DFT results

compound & space group & method & calculated minimum direct band gap [eV] \\
\hline
NbP2O7 (niobium(IV) diphosphate) & P21, no. 4 & DFT-r2SCAN & 0.53 \\